DFT results

compound & case & theory & remark & formation energy with H₂O(g) and H₂(g) as reference states [eV] & adsorption energy relative to that on the clean surface (positive = destabilized) [eV] \\
\hline
incoming O atom adsorbed on Rh(211) with 5.6 C per nm² already on the surface & lateral cell area: 1.07 nm² & optB88-vdW//rev-vdW-DF2 & the same calculation in rev-vdW-DF2 missed its lab check on clean surfaces; the surface itself rearranges; the layer has a lower arrangement that the search missed & 0.16 & 0.12 \\